DFT results

clean rutile TiO2(110), C atom (in C6H18HfN3; bonded to 3 H and N; one of 6 alike) of the adsorbed product of the step Hf(NMe2)4 → Hf(NMe2)3* + NMe2*, coverage = 0.87/nm2 by r²SCAN ΔSCF on r²SCAN+rVV10 geometries (remark: not checked against measurements; the product may have lower forms) → C 1s CLS referenced to C bonded to 3 H and N in free Hf(NMe2)4, average of 8 like atoms -0.04 eV, initial-state part of the C 1s shift relative to C bonded to 3 H and N in gaseous Hf(NMe2)4, a mean over 8 such atoms 1.35 eV, relaxation part of the C 1s core-level binding-energy shift relative to C with 3 H and N neighbors in isolated gas-phase tetrakis(dimethylamino)hafnium, averaged over 8 such atoms -1.39 eV
H interstitial in amorphous Al-Sn-Zn-O (Al:Sn:Zn = 1:2:4), in charge state +1, bonded as H–O(Zn)2 with O–Zn distances 1.95, 2.00 Å, next O 2.14 Å from H by DFT-r2SCAN (remark: a learned potential made the glass; this method's wavenumbers just missed their lab check) → harmonic O–H stretch wavenumber 3673 cm⁻¹, O–H distance 0.969 Å, QTAIM charge of H 0.59 e
Ruddlesden-Popper-type Sr4Ti3O10 in which Sr is partly replaced by La and Na (2 and 2, respectively, per 2 formula units), lowest arrangement found, stress-free, space group Pc, the ideal Ruddlesden-Popper cell's axes a ≤ b, single domain at 0 K and fixed strain by DFT (LDA) (remark: the same calculation in r2SCAN+rVV10 missed its lab check; the Ruddlesden-Popper cell can't hold tilts that may lower it; the cell is polar, so this may be a frozen ferroelectric's response; its symmetry isn't settled) → secant permittivity along b between ±1 MV/cm 83.3, induced polarization along b at 1 MV/cm (stiffer sense) 7.14 μC/cm2, stored energy density at 1 MV/cm along the b axis for the stiffer field polarity 3.41 J/cm³, induced polarisation along the b axis at 1 MV/cm (softer polarity) 7.44 μC/cm2, ESD at 1 MV/cm along b (softer bias polarity) 3.49 J/cm³
amorphous HfO2 surface with 6.7 OH nm⁻², etch step *Hf + *OH + HCl(g) → *Hf-Cl + H2O(g) (HCl turning OH into H2O), periodic surface cell, 1.19 nm² in area by RPBE//r²SCAN+rVV10 (remark: not checked against measurements; a barrierless path may exist; a better way to the gas may need less; a higher saddle may lie on the way; a lower path may exist; one patch of a glass that a learned potential made; the saddle covers only a later part of the step) → overall barrier height with desorption, max(Ej − Ei) for state j after state i 0.32 eV
Mn at the coincidence interface of Mo(110) with N-terminated WC-type TaN(0001), one solute atom per 1.05 nm², matched at 15:14 surface cells, rotated by 0.4°, TaN strained by 1.4% and -0.7% by DFT-r2SCAN (remark: this method missed its lab check; an idealized interface, with no sites tried inside the TaN; the fracture surfaces are metastable) → solute-induced change in the work of separation per solute atom in the Rice-Wang model, solute on the Mo side after fracture (negative = embrittling) -0.65 eV, change in work of separation per unit area (solute on the Mo fracture surface) -0.10 J/m²
C (Fd-3m), substitutional Pt (PtC), charge -1, spin 3/2, about Td symmetry, nucleus: C with 3 C at 1.49 Å and 1 Pt at 1.88 Å, 1.88 Å from the atom with the most spin, mean of 4 alike by r²SCAN on HSE06 geometries (remark: in a test radical the isotropic part was over 25% off the all-electron value) → isotropic ¹³C hyperfine coupling constant 15.1 MHz, dipolar part of the ¹³C hyperfine interaction, (A∥ − A_iso)/2 11.8 MHz
gas-phase proton-transfer reaction InCl3 + PH3 → In(PH2)Cl2 + HCl by transition-state theory with Eckart tunneling on PW6B95-D3(BJ)//ωB97X-D3(BJ) (remark: the same calculation in ωB97M-V missed its lab check on rates) → log10 rate constant (cm3 molecule-1 s-1, 100 °C, high-P limit) -21.1, log10 rate constant (cm3 molecule-1 s-1, 200 °C, high-P limit) -19.4, log10 rate constant (cm3 molecule-1 s-1, 300 °C, high-P limit) -18.3, log10 rate constant (cm3 molecule-1 s-1, 400 °C, high-P limit) -17.4
amorphous Ga-Zn-O with Ga:Zn = 2:1, Zn atom (bonded to 4 O; 3.47 Å from the defect) at an O vacancy holding one H (charge -1; as H on metal; the missing O was bonded to 3 Ga; nearest metals Ga at 1.2 Å, Ga at 1.8 Å, Ga at 2.8 Å, Ga at 2.9 Å and Zn at 3.5 Å) by DFT-r2SCAN (remark: such values missed their lab check; a learned potential made the glass; metals trap two of the electrons) → ⁶⁷Zn NQCC (C_Q) 24.9 MHz, EFG tensor asymmetry 0.83
Ni (Fm-3m), in tension along [100], other stresses relaxed by DFT-PBEsol (remark: not checked against measurements; approximate; only a few wavevectors were tested) → elastic-instability-limited theoretical strength (true stress) 26.9 GPa, tensile ε_eng at instability onset 14.8 %
amorphous In-Ga-Zn-O (In:Ga:Zn = 1:4:1), O atom (bonded to 2 Ga and 1 Zn; to 3 Ga and 1 Zn without the defect; 2.78 Å from the defect) at an O vacancy holding one H (charge -1; as H on metal; the missing O was bonded to 1 In and 3 Ga; nearest metals Ga at 1.8 Å, Ga at 2.0 Å, In at 2.5 Å, Ga at 2.5 Å and Ga at 3.1 Å) by LAK on r²SCAN geometries (remark: such values missed their lab check; a learned potential made the glass; metals trap two of the electrons, and in HSE06 such forms are almost never as stable as charge +1) → ¹⁷O QCC (C_Q) 4.03 MHz
Co(CH2CHCH2)(CO)3* → Co(CO)3* + CH2CHCH2* on I-precovered (5.1 nm⁻²) Co/Si-terminated CoSi(100), slab area 1.56 × 10⁻¹⁴ cm² per cell by RPBE//rev-vdW-DF2 (remark: any barrier to entering the layer is left out) → Ea,app (from the gas-phase reactant) 2.98 eV
SnO2 (P42/mnm), rutile-type structure, in tension along [100], other stresses relaxed by DFT-r2SCAN (remark: past the first instability in r2SCAN) → transverse strain perpendicular to the loading direction and to [010] at 25% tensile strain -3.5 %, transverse strain perpendicular to the loading direction and to [010] at 27.5% tensile strain -3.8 %, transverse strain perpendicular to the loading direction and to [010] at 30% tensile strain -4.1 %, transverse strain perpendicular to the loading direction and to [010] at 32.5% tensile strain -4.3 %, transverse strain perpendicular to the loading direction and to [010] at 35% tensile strain -4.6 %
amorphous In-Zn oxide (In:Zn = 1:3), In atom (neighbours O at 2.11, 2.11, 2.16, 2.20, 2.31 and 2.55 Å; nearest metal Zn at 3.01 Å), defect-free, quenched sample 7 by r²SCAN ΔSCF (remark: not checked against measurements; a learned potential made the glass) → ΔEB(In 3d) with respect to the pristine-film In average 0.42 eV
bare Co(0001), C atom (bonded to O and Co, and to 3 Co of the surface; one of 2 alike) of intact adsorbed CoCp(CO)2, coverage 1.19 per nm² by RPBE ΔSCF on r²SCAN+rVV10 geometries (remark: its lab check passed, but had no case like this) → C 1s binding energy (referenced to the Fermi level, calibrated to one measured line) 285.38 eV
surface reaction SiI* + H* → HI* + Si* on the Co/Si-terminated CoSi2(110) surface by harmonic transition-state theory on rev-vdW-DF2 (remark: this method missed its lab check on barriers; only an estimate, as no saddle converged) → base-10 logarithm of the per-site forward rate constant in s⁻¹ at 200 °C and unit coverages -3.6, base-10 logarithm of the per-site forward rate constant in s⁻¹ at 300 °C and unit coverages -0.6, base-10 logarithm of the per-site forward rate constant in s⁻¹ at 400 °C and unit coverages 1.5, lg(k_rev/s⁻¹) at 300 °C, site-normalised, unit coverages 9.9
amorphous In-Ga-Zn-O (In:Ga:Zn = 4:1:1), O atom (bonded to 3 In and 1 Zn; 2.95 Å from the defect) at interstitial H (charge +1; as a hydroxyl; nearest metals In at 2.5 Å, In at 2.6 Å, In at 2.6 Å, In at 2.7 Å and Ga at 2.8 Å) by DFT-r2SCAN (remark: not checked against measurements; a learned potential made the glass; without the cell's charged background, about 0.2 eV higher per unit of positive charge; with the core hole its sign may differ) → O 1s binding energy shift without final-state effects, relative to the O average in the defect-free film 0.24 eV, initial-state ΔBE(O 1s) vs. the same atom without the defect 0.08 eV
tetragonal SrTiO3 (I4/mcm), Mn incorporated on the Ti sublattice (MnTi), charge -2, spin 5/2, about Ci symmetry, nucleus: Mn with 6 O at 2.08 to 2.09 Å, part of the defect and with the most spin by DFT-HSE06 (remark: transition-metal guests' couplings missed their lab check; some of the distortion may be the host's own; the orbital term is left out, and may be large) → lowest-magnitude ⁵⁵Mn principal HFCC Aii -156 MHz, ⁵⁵Mn principal HFCC Aii (intermediate in magnitude) -157 MHz, A(⁵⁵Mn) principal value of largest magnitude -157 MHz, core contribution to the isotropic hyperfine coupling A_iso(⁵⁵Mn) -232 MHz
freestanding (001)-oriented ZrO2 thin film 6 cation layers thick, cut from the ferroelectric orthorhombic Pca2_1 phase, [001] polar axis, F⁻ ions added on the positive face and oxygen replaced with fluorine on the negative, 2 per face per 27 Å², face polarity from the unrelaxed cut by HSE06 on r²SCAN+rVV10 geometries (remark: not checked against measurements; the film left that phase as it relaxed, and what it became depends on the search; rough, as the bare film leaves this phase) → energy of reaction of HF with the clean slab to give surface charges and H2O, per charge pair (negative if downhill) -2.635 eV
CH adlayer on the Al/Cu-terminated (001) surface of η2-CuAl (axis setting b < c < a), slab area 1.23 × 10⁻¹⁴ cm² per cell by rev-vdW-DF2 (remark: not checked against measurements; the surface itself rearranges; at best metastable in rev-vdW-DF2; lies above a mixture of thinner and denser layers in rev-vdW-DF2) → average formation energy per adsorbate with respect to CH4 and H2 gases, 10.6 adsorbates/nm² 1.93 eV
HfSiO4 (I41/amd), Ti–H complex (Ti_Hf–H_i), charge 0, spin 1/2, about C1 symmetry, nucleus: Ti with 8 O at 2.03 to 2.33 Å, part of the defect and with the most spin by DFT-HSE06 (remark: transition-metal guests' couplings missed their lab check; the orbital term is left out, and may be large) → dipolar hyperfine constant T for ⁴⁷Ti (A∥ = a_iso + 2T) 18.7 MHz
MoC (P-6m2), K incorporated on the Mo sublattice (KMo) by RPBE on r²SCAN geometries (remark: not checked against measurements) → defect formation energy of dissolved K, chemical potentials fixed by bulk K and bulk Mo 10.10 eV
4H-SiC (P63mc), Ti on Si's site next to interstitial C, 4H polytype, charge +1, spin 1/2, on the quasi-cubic site of Si, about Cs symmetry, nucleus: Si with 4 C at 1.86 to 1.93 Å, 4.54 Å from the atom with the most spin by DFT-HSE06 (remark: this charge is never the stable one) → net unpaired spin inside the atomic Voronoi polyhedron 0.019 electrons, local s-channel spin population (PAW-sphere projection) 0.004 electrons, l = 1 component of the spin population in the atom's PAW sphere 0.009 electrons, d-orbital spin population in the atom's PAW sphere 0.004 electrons
one Ne atom on free-standing monolayer 1H-MoS2 with two neighbouring S vacancies in the upper face by RPBE-D3(0) on r²SCAN+rVV10 geometries (remark: r2SCAN+rVV10 missed its lab check on the few such cases measured) → upper-side physisorption energy E_ads, negative for binding -0.048 eV
layered hexagonal ZnO alloyed with Ca (25% of the cation sublattice), flat layers imposed, Zn36Ca12O48 SQS supercell, one configuration, coherent with wurtzite (0001) at +2% biaxial strain by r²SCAN+rVV10 (remark: not checked against measurements) → unit-cell dimension a 3.438 Å, cell parameter c 4.711 Å